Computed values

Q: What does RPBE give for MgRhSi(101) (space group Pnma, #62)?
A: The ΔE_H (RPBE) is -0.40 eV, the RPBE E_ad(CO) is -1.27 eV and the ΔE_H* − ΔE_CO* from RPBE is 0.88 eV.

Task: estimate the RPBE result for TaCo₂B₄(112) (space group Immm, #71).
Answer: ΔE_H (RPBE) -0.32 eV, RPBE E_ad(OH) -0.62 eV and ΔE_H* − ΔE_OH* from RPBE 0.30 eV

Q: What does RPBE give for W₂Ni₃Si(112̄0) (space group P6₃/mmc, #194)?
A: The ΔE_H (RPBE) is -0.63 eV.

Q: What does RPBE give for ErRhPb(112̄1) (space group P6̄2m, #189)?
A: The ΔE_H (RPBE) is -0.385 eV, the RPBE E_ad(CO) is -1.55 eV and the ΔE_H* − ΔE_CO* from RPBE is 1.16 eV.

Task: estimate the RPBE result for ZrS(001) (space group P4/nmm, #129).
Answer: ΔE_H (RPBE) 0.27 eV

Q: What does RPBE give for Fe₁₃Co₃(110) (space group P4/mmm, #123)?
A: The ΔE_H (RPBE) is -0.55 eV, the RPBE E_ad(OH) is -0.59 eV and the ΔE_H* − ΔE_OH* from RPBE is 0.04 eV.

Task: estimate the RPBE result for the (10-11) surface of Mg2Ni3Si (space group R-3m).
Answer: ΔE_H (RPBE) -0.59 eV, ΔE_S (RPBE) -2.26 eV and RPBE adsorption energy of H relative to that of S 1.67 eV

Q: What does RPBE give for CaAu₁₁Al(110) (space group C2/m, #12)?
A: The ΔE_H (RPBE) is -0.05 eV, the ΔE_Cl (RPBE) is -0.97 eV and the RPBE adsorption energy of H relative to that of Cl is 0.91 eV.

Q: What does RPBE give for Na₂Bi(110) (space group Immm, #71) (remark: relaxed again to a volume 9% larger than its try's)?
A: The ΔE_H (RPBE) is 0.22 eV, the RPBE E_ad(CH₃) is 1.14 eV and the ΔE_H* − ΔE_CH₃* from RPBE is -0.92 eV.

Q: What does RPBE give for Ti₂GaSb₃(001) (space group P4̄m2, #115) (slab: large)?
A: The ΔE_H (RPBE) is 0.14 eV, the RPBE E_ad(OH) is 0.29 eV and the ΔE_H* − ΔE_OH* from RPBE is -0.15 eV.

Q: What does RPBE give for the (001) surface of MnZnGe (space group P4/nmm)?
A: The ΔE_H (RPBE) is 0.07 eV, the ΔE_N (RPBE) is 1.37 eV and the RPBE adsorption energy of H relative to that of N is -1.30 eV.

Q: What does RPBE give for full-Heusler Co₂FeGa(110)?
A: The ΔE_H (RPBE) is -0.64 eV, the ΔE_S (RPBE) is -2.13 eV and the RPBE adsorption energy of H relative to that of S is 1.50 eV.

Q: What does RPBE give for LaPd4As2 (space group P42/mnm)?
A: The ΔE_H (RPBE) is -0.22 eV.

Q: What does RPBE give for ordered Hf₀.₂₅Zr₀.₇₅C(100) (space group Pm3̄m, #221)?
A: The ΔE_H (RPBE) is -0.46 eV, the RPBE E_ad(OH) is 0.073 eV and the ΔE_H* − ΔE_OH* from RPBE is -0.54 eV.

Q: What does RPBE give for CrMnSb₂(011̄1) (space group P3̄m1, #164)?
A: The ΔE_H (RPBE) is 0.27 eV, the ΔE_Cl (RPBE) is -0.83 eV and the RPBE adsorption energy of H relative to that of Cl is 1.11 eV.

Q: What does RPBE give for Hf₃V₂Ga₆(011) (space group Pmmn, #59)?
A: The ΔE_H (RPBE) is -0.75 eV.

Q: What does RPBE give for Ru₄Rh₅(301) (space group I4/mmm, #139)?
A: The ΔE_H (RPBE) is -0.437 eV.

Q: What does RPBE give for WPd₄(0001) (space group R3̄m, #166)?
A: The ΔE_H (RPBE) is -0.42 eV, the ΔE_S (RPBE) is -1.103 eV and the RPBE adsorption energy of H relative to that of S is 0.68 eV.

Q: What does RPBE give for Ba₂Mg₁₅Al₂(101̄1) (space group R3̄m, #166)?
A: The ΔE_H (RPBE) is -0.30 eV.

Task: estimate the RPBE result for the (110) surface of Fe13Ge3 (space group Pm-3m) (slab: large).
Answer: ΔE_H (RPBE) -0.676 eV

Q: What does RPBE give for the (110) surface of Nb7Te6 (space group P-1)?
A: The ΔE_H (RPBE) is -0.19 eV.

Task: estimate the RPBE result for Mn₂Ga₃(121) (space group P4/m, #83).
Answer: ΔE_H (RPBE) -0.08 eV, RPBE E_ad(OH) -0.13 eV and ΔE_H* − ΔE_OH* from RPBE 0.04 eV

Task: estimate the RPBE result for the (301) surface of CoPt8 (space group I4/mmm).
Answer: ΔE_H (RPBE) -0.35 eV

Task: estimate the RPBE result for Pd₃Bi₂S₂(110) (space group I2₁3, #199).
Answer: ΔE_H (RPBE) -0.16 eV, RPBE E_ad(OOH) 3.529 eV and ΔE_H* − ΔE_OOH* from RPBE -3.69 eV

Task: estimate the RPBE result for Mg₄Rh₇As₆(111) (space group Im3̄m, #229).
Answer: ΔE_H (RPBE) -0.26 eV, RPBE E_ad(OH) -0.49 eV and ΔE_H* − ΔE_OH* from RPBE 0.23 eV

Q: What does RPBE give for Ti₂AlC MAX phase(101̄0) (slab: large)?
A: The ΔE_H (RPBE) is -0.78 eV.

Task: estimate the RPBE result for the (111) surface of Pd20Hg3P6 (space group Fm-3m) (slab: large).
Answer: ΔE_H (RPBE) -0.06 eV, ΔE_S (RPBE) -0.42 eV and RPBE adsorption energy of H relative to that of S 0.36 eV

Q: What does RPBE give for the (010) surface of Sc2Hf3N4 (space group C2/m) (slab: large)?
A: The ΔE_H (RPBE) is -0.44 eV.

Q: What does RPBE give for La₅Sb₃(0001) (space group P6₃/mcm, #193)?
A: The ΔE_H (RPBE) is -1.06 eV, the RPBE E_ad(OH) is -2.30 eV and the ΔE_H* − ΔE_OH* from RPBE is 1.24 eV.

Task: estimate the RPBE result for the (110) surface of Fe5Co4 (space group I4/mmm) (slab: large).
Answer: ΔE_H (RPBE) -0.45 eV, RPBE E_ad(CH₃) 0.67 eV and ΔE_H* − ΔE_CH₃* from RPBE -1.11 eV

Q: What does RPBE give for Pd₂Cu₃(110) (space group P4/mmm, #123)?
A: The ΔE_H (RPBE) is -0.358 eV.

Task: estimate the RPBE result for monazite-type LaAsO4 (space group P21/c) (remark: +0.37 eV on another face).
Answer: ΔE_H (RPBE) 0.61 eV